Within DFT-r2SCAN, CoFe<sub>12</sub>Ni<sub>3</sub> (Pm-3m, cubic) is found to have a bulk elastic modulus of 193 GPa.
Within HISS, ordered Sn<sub>1.5</sub>Si<sub>2.5</sub>GeC<sub>3</sub> (R3m, rhombohedral) is found to have a density of states within about 0.4 eV of the Fermi energy of 0.087 states/eV per atom.
The (1 0 0) face of CHf<sub>2</sub>NZr<sub>2</sub> (Cmmm, orthorhombic) (15.1 Å thin film) was studied in GAM, where its density of states within about 0.2 eV of the Fermi energy equals 0.608 states/eV per atom.
Within DFT-r2SCAN, Ta substituting for Ti (site 2 of 3) in MgTi5Ni6 (C2/m) (1 in 10) is found to have a density of states within about 0.4 eV of the Fermi energy of 0.927 states/eV per atom.
Within DFT-HSE06, the neutral palladium vacancy in AgLaPdSn<sub>2</sub> (P4/nmm, tetragonal) (supercell of 30 atoms) is found to have a density of states within about 0.4 eV of the Fermi energy of 0.363 states/eV per atom.
Within DFT-PBEsol, the (0 1 0) face of CrNb<sub>5</sub> (Cmmm, orthorhombic) (20.0 Å thin film) is found to have a density of states within about 0.2 eV of the Fermi energy of 1.208 states/eV per atom.
A hafnium dopant on a vanadium site in AlNb<sub>6</sub>V (Pm-3, cubic) (on 1 of 4 sublattice sites) was studied in rVV10, where its density of states within about 0.4 eV of the Fermi energy equals 1.063 states/eV per atom.
Within DFT-PBEsol, Al<sub>4</sub>CuNiPt<sub>4</sub>Ru<sub>6</sub> (I4/mmm, tetragonal) is found to have an E<sub>form</sub> of -0.19 eV per atom.
An antimony dopant on a tin site in CoSn<sub>2</sub> (I4/mcm, tetragonal) (25% Sb doping) was studied in r2SCAN+rVV10, where its density of states within about 0.4 eV of the Fermi energy equals 0.498 states/eV per atom.
Within MACE-MPA-0 (machine-learned potential), the (0 0 1) face of AgBaI<sub>3</sub> (C2/m, monoclinic) (15.2 Å thin film) is found to have an E<sub>surf</sub> of 0.14 J m⁻².
CaTiF6 (R-3) was studied in DFT-PBEsol, where its unit cell dimension a equals 5.776 Å and its c-axis length equals 14.28 Å.
A neutral Zr-on-Al antisite in ZrTa2Al4 (I4/mmm) (28-atom cell) was studied in DFT-PBEsol, where its density of states within about 0.4 eV of the Fermi energy equals 0.525 states/eV per atom.
Within DFT (LDA), a selenium dopant on a tellurium site (4-fold site) in MoS<sub>4</sub>Sn<sub>3</sub>Te<sub>4</sub> (Cm, monoclinic) (on 1 of 8 sublattice sites) is found to have a density of states within about 0.4 eV of the Fermi energy of 0.499 states/eV per atom.
MnAgAl2 (P4/mmm) was studied in optB88-vdW, where its density of states within about 0.4 eV of the Fermi energy equals 0.484 states/eV per atom, its DOS spin polarization near E<sub>F</sub> equals -13.31 % and its largest single-site spin moment (m<sub>max</sub>) equals 2.275 μB.
Ir<sub>4</sub>La<sub>4</sub>PdZn<sub>3</sub> (P2/m, monoclinic) was studied in DFT-r2SCAN, where its atomic volume equals 19.2 Å³/atom.
Ti3PdPt2In3 (P-6) was studied in DFT-r2SCAN, where its density of states within about 0.4 eV of the Fermi energy equals 0.454 states/eV per atom, its DOS spin polarization near E<sub>F</sub> equals 25.56 %, its shear modulus (VRH average) equals 54.99 GPa, its VRH-averaged elastic modulus E equals 146.0 GPa, its largest single-site spin moment (m<sub>max</sub>) equals 0.543 μB and its Hill-averaged Poisson ratio equals 0.328.
The neutral ruthenium vacancy (14-fold site) in Al<sub>3</sub>Cu<sub>2</sub>Ir<sub>2</sub>Ru<sub>3</sub> (P-1, triclinic) (30-atom supercell, elemental reference states) was studied in r2SCAN+SOC (remark: doubtful: it includes the strain energy of another functional's geometry), where its defect formation enthalpy ΔH<sub>f</sub> equals 1.11 eV.
The (10-10) face of Al<sub>2</sub>OTi<sub>6</sub> (P-3m1, trigonal) (9.9 Å thin film) was studied in SevenNet-0 (machine-learned potential), where its E<sub>surf</sub> equals 1.57 J m⁻².
Within DFT-r2SCAN, the (0 0 1) face of As<sub>3</sub>Ru (P-1, triclinic) (19.3 Å thin film) (remark: doubtful) is found to have an electron work function of 4.92 eV.
Within r2SCAN+SOC, a gallium dopant on a zinc site in Ir<sub>2</sub>VZn (P4/mmm, tetragonal) (on 1 of 8 sublattice sites) is found to have a density of states within about 0.4 eV of the Fermi energy of 0.703 states/eV per atom.
Within HISS, the (1 0 0) face of LiNaO<sub>2</sub>Zn (C2/m, monoclinic) (5.3 Å thin film) is found to have a computed minimum direct band gap of 4.123 eV.
Within DFT-r2SCAN, a (100)-oriented film of AlZnZr<sub>2</sub> (approximately 11 Å in thickness, {110}-oriented in the parent tetragonal frame, thallium in place of the outermost aluminum) is found to have a density of states within about 0.2 eV of the Fermi energy of 0.826 states/eV per atom.
Substitutional arsenic on the sulfur site (site 3 of 3) in AlMnS7Y3 (P6_3) (on 1 of 14 sublattice sites) was studied in DFT-r2SCAN (remark: not the ground state), where its unit cell dimension a equals 9.706 Å, its c-axis length equals 6.161 Å, its mean dopant-site bond length (CN = 5) equals 2.783 Å and its relative change in volume per atom equals 0.333 %.
A (110)-oriented film of La<sub>4</sub>Sc (approximately 8 Å thick, {100} in cubic notation, with yttrium replacing the outermost lanthanum) was studied in DFT-HSE06, where its density of states within about 0.2 eV of the Fermi energy equals 1.528 states/eV per atom.